First-principles data

Ru(0001)-p(2×2)-O (θ = 1/4, hcp sites), surface Ru atom (bonded to 9 Ru, and to N of the adsorbate; 1.1 Å below the adsorbate-free surface's top heavy atom; one of 2 alike) beside intact adsorbed Sn(NMe2)4, at a coverage of 0.99/nm² by r²SCAN ΔSCF on r²SCAN+rVV10 geometries (remark: its lab check passed, but had no case like this; at best metastable, as a reacted form is lower; a bond of the surface opens) → ruthenium 3d5/2 electron binding energy below the Fermi level after calibration against a single experimental peak 279.79 eV, EB(Ru 3d5/2) − EB(substrate Ru 3d5/2) -0.21 eV, initial-state part of BE(Ru 3d5/2) − BE(substrate Ru 3d5/2) -0.15 eV, ΔBE_final(Ru 3d5/2) vs. substrate peak -0.06 eV
clean (110) surface of RuAl, surface Ru atom (bonded to 6 Al and 4 Ru, and to Cl of the adsorbate; 0.1 Å above the adsorbate-free surface's top heavy atom; one of 3 alike) beside reacted GeCl4 (split into ClGe (on Ru) and 3 × Cl (on Al and Ru)), at a coverage of 1.00/nm² by r²SCAN ΔSCF on r²SCAN+rVV10 geometries (remark: its lab check passed, but had no case like this; its calibration, in a metal, may not carry over; other products may be lower) → ruthenium 3d5/2 electron binding energy below the Fermi level after calibration against a single experimental peak 278.69 eV